Simulation summary

formula & space group & system & theory & ⟨ε$_⊥$⟩ [%] \\
\hline
CoFe & No. 166 & uniaxial strain ε = -1.5% along [0001] & PBEsol & 0.558 \\
Cs$_4$Au$_6$S$_5$ & No. 157 & uniaxial strain ε = -0.5% along [11-20] & PBEsol & 0.213 \\
Ni$_3$CuAl$_4$ & No. 123 & uniaxial strain ε = -1.5% along [001] & PBEsol & 0.551 \\
Cd$_5$SSe$_2$Te$_2$ & No. 160 & uniaxial strain ε = -1% along [0001] & PBE & 0.298 \\
Pb$_2$TeSeO$_6$ & No. 6 & uniaxial strain ε = -3% along [010] & PBEsol & 0.861 \\
YLuO$_3$ & No. 161 & uniaxial strain ε = +1.5% along [11-20] & PBEsol & -0.516 \\
In$_2$Ga$_2$Al$_3$P$_7$ & No. 119 & uniaxial strain ε = -3% along [001] & PBEsol & 1.053 \\
TiCoGa5 & P4/mmm & -2% uniaxial strain along [001] & PBE & 0.667 \\
InGaSb2 & P3m1 & +1% uniaxial strain along [11-20] & PBEsol & -0.247 \\
ScIn$_3$Al$_2$N$_6$ & No. 156 & uniaxial strain ε = +4.5% along [0001] & PBEsol & -1.159 \\
Sn$_2$Si$_5$Ge & No. 156 & uniaxial strain ε = +1% along [11-20] & r2SCAN & -0.208 \\
ZrO$_2$ & No. 137 & uniaxial strain ε = +1% along [110] & PBEsol & -0.195 \\
wurtzite SiGe & - & uniaxial strain ε = -3% along [11-20] & PBE & 0.507 \\
W$_7$Mo & No. 115 & uniaxial strain ε = +3% along [110] & r2SCAN & -0.969 \\
TiSnNbS$_6$ & No. 156 & uniaxial strain ε = -2% along [11-20] & PBE+D3(BJ) & 0.417 \\
GaAlN$_2$ & No. 156 & uniaxial strain ε = -1% along [1-100] & PBEsol & 0.249 \\